First-principles data

- tetragonal Zn2Ti3Si in P4/mmm, at the lattice parameters of Ti3Zn2Ga: AM05 density of states N(E) averaged over approximately E_F ± 0.2 eV 1.009 states/eV per atom
- trigonal Hf3C2N in P-3m1: rev-vdW-DF2 density of states N(E) averaged over approximately E_F ± 0.2 eV 0.157 states/eV per atom
- tetragonal PtRh in P4/mmm: hybrid DFT (HSE06) density of states N(E) averaged over approximately E_F ± 0.2 eV 1.251 states/eV per atom, mean magnitude of the group velocity on the Fermi surface 4.731 10⁵ m/s
- orthorhombic Al3Au2CuTi2Hf in Amm2: DFT-PBEsol density of states N(E) averaged over approximately E_F ± 0.2 eV 0.662 states/eV per atom, Hill-averaged shear modulus G_H 63.79 GPa, VRH Young's modulus 166.6 GPa, ν_H 0.306, longitudinal wave speed c_L in a polycrystal 4.989 km/s, v_t (polycrystal) 2.639 km/s
- tetragonal Al3Ag5 in P4/mmm: r2SCAN+D3(BJ) density of states N(E) averaged over approximately E_F ± 0.2 eV 0.249 states/eV per atom
- orthorhombic manganese aluminum in Cmcm: hybrid DFT (HSE06) density of states N(E) averaged over approximately E_F ± 0.2 eV 0.418 states/eV per atom, spin polarization around the Fermi energy -51.24 %, maximum site-projected spin moment 3.924 μB; vs expt.: MnAl (τ, P4/mmm): ordered moment 1.94 μB (for Mn)
- monoclinic Al7Co in P2/m: SCAN density of states N(E) averaged over approximately E_F ± 0.2 eV 0.419 states/eV per atom
- AuSn2 in Pnnm: WC density of states N(E) averaged over approximately E_F ± 0.2 eV 0.378 states/eV per atom
- tetragonal CuCoLa2C in P4/mmm: hybrid DFT (HSE06) density of states N(E) averaged over approximately E_F ± 0.2 eV 0.361 states/eV per atom
- Ti3LiAl2 in Cmmm, on the lattice of Ti3ZnAl2: hybrid DFT (HSE06) density of states N(E) averaged over approximately E_F ± 0.2 eV 0.689 states/eV per atom
- tetragonal Cu2AlIr in P4mm: DFT (LDA) density of states N(E) averaged over approximately E_F ± 0.2 eV 0.292 states/eV per atom, mean magnitude of the group velocity on the Fermi surface 6.275 10⁵ m/s
- hexagonal Sn2Ag3Au3 in P-6m2, at the lattice parameters of Ni3Ag3Sn2: r2SCAN+rVV10 density of states N(E) averaged over approximately E_F ± 0.2 eV 0.218 states/eV per atom
- orthorhombic GaNi2Cu2Zr in Imm2, under biaxial strain of -0.5% in the (001) plane: DFT-PBEsol density of states N(E) averaged over approximately E_F ± 0.2 eV 0.705 states/eV per atom, energy difference ΔE with respect to the unstrained lattice 0.413 meV per atom, direction-averaged in-plane stress σ_ip (positive for tension) -1.004 GPa
- rhombohedral InB4AsSb4 in R3m: DFT (r2SCAN) density of states N(E) averaged over approximately E_F ± 0.2 eV 0.208 states/eV per atom
- tetragonal Ga2Ir2Gd in I4/mmm, uniaxial strain ∥ [001]: +2%, transverse dimensions constant: PBEsol+SOC density of states N(E) averaged over approximately E_F ± 0.2 eV 0.601 states/eV per atom, maximum site-projected spin moment 6.758 μB, maximum absolute site-resolved orbital moment m_orb 0.047 μB
- HfTiSe2Te2 in P2/m, +2% uniaxial strain along [010]: DFT (LDA) density of states N(E) averaged over approximately E_F ± 0.2 eV 0.308 states/eV per atom, energy difference ΔE with respect to the unstrained lattice 2.371 meV per atom, uniaxial stress σ (positive in tension) 1.518 GPa
- hexagonal AlCu in P6/mmm: DFT (LDA) density of states N(E) averaged over approximately E_F ± 0.2 eV 0.286 states/eV per atom
- Fe2Mn2Al in R-3m: DFT (LDA) density of states N(E) averaged over approximately E_F ± 0.2 eV 1.649 states/eV per atom, spin polarization around the Fermi energy 17.88 %, maximum site-projected spin moment 2.271 μB
- rhombohedral PbIn2Au2Sb in R3m: DFT (r2SCAN) density of states N(E) averaged over approximately E_F ± 0.2 eV 0.323 states/eV per atom
- LaLu2Ga2 in I4/mmm: DFT (r2SCAN) density of states N(E) averaged over approximately E_F ± 0.2 eV 0.531 states/eV per atom
- cubic GaFeGe in F-43m: DFT-PBEsol density of states N(E) averaged over approximately E_F ± 0.2 eV 0.836 states/eV per atom, mean magnitude of the group velocity on the Fermi surface 4.256 10⁵ m/s
- rhombohedral AuSbSe2 in R-3m, at the lattice parameters of InSbSe2: DFT (r2SCAN) density of states N(E) averaged over approximately E_F ± 0.2 eV 0.305 states/eV per atom, mean magnitude of the group velocity on the Fermi surface 5.818 10⁵ m/s
- cubic MnCo2Sb in Fm-3m, at the lattice parameters of Co2MnGa: DFT-PBEsol density of states N(E) averaged over approximately E_F ± 0.2 eV 1.010 states/eV per atom, mean magnitude of the group velocity on the Fermi surface 2.323 10⁵ m/s, spin polarization around the Fermi energy -56.67 %, maximum site-projected spin moment 3.139 μB
- cubic GaCu7 in Fm-3m: r2SCAN+SOC (remark: doubtful: the k-mesh, or the interpolation on it, may be too coarse) density of states N(E) averaged over approximately E_F ± 0.2 eV 0.240 states/eV per atom
- tetragonal Au2PSe4 in I-42m: PBEsol+D3(BJ) density of states N(E) averaged over approximately E_F ± 0.2 eV 0.709 states/eV per atom
- trigonal Al4CuAg in P3m1: vdW-DF-C09 (remark: doubtful) density of states N(E) averaged over approximately E_F ± 0.2 eV 0.320 states/eV per atom
- Nb5Ni in P4/mmm: hybrid DFT (HSE06) density of states N(E) averaged over approximately E_F ± 0.2 eV 0.865 states/eV per atom
- orthorhombic CoZrMg in Cmcm, pressure: 9 GPa: DFT-PBEsol density of states N(E) averaged over approximately E_F ± 0.2 eV 0.691 states/eV per atom
- orthorhombic RhYC2 in Amm2: LDA+SOC density of states N(E) averaged over approximately E_F ± 0.2 eV 0.205 states/eV per atom
- CaCuAl in P-6m2: DFT (r2SCAN) density of states N(E) averaged over approximately E_F ± 0.2 eV 0.573 states/eV per atom, mean magnitude of the group velocity on the Fermi surface 6.728 10⁵ m/s, unscreened plasma energy averaged over polarisation directions 6.320 eV, ħω_p,ab 6.479 eV, c-axis Drude plasma frequency 5.989 eV, orientation-averaged ρλ product 9.855 10⁻¹⁶ Ω m²
- HfNiRhIn in F-43m, on the lattice of HfRuRhIn: hybrid DFT (HSE06) density of states N(E) averaged over approximately E_F ± 0.2 eV 0.555 states/eV per atom, spin polarization around the Fermi energy -17.23 %, maximum site-projected spin moment 0.255 μB
- PtCuS2 in Pmna: r2SCAN+SOC density of states N(E) averaged over approximately E_F ± 0.2 eV 0.311 states/eV per atom